Simulation summary

Compound	System	Theory	QTAIM (Bader) charge of the reacting Cu atom at the transition state [e]
silanol-terminated SiO2(101) in the α-cristobalite structure, α_OH = 4.9 OH/nm² (single silanols only)	reaction O-Cu(hfac)* + H2O → O-Cu(OH)* + Hhfac (co-reactant's ligand exchange; following O-H* + Cu(hfac)2 → O-Cu(hfac)* + Hhfac; the grafted Cu is bonded to one O of the surface), lateral cell area of 1.63 nm²	r2SCAN+rVV10	1.25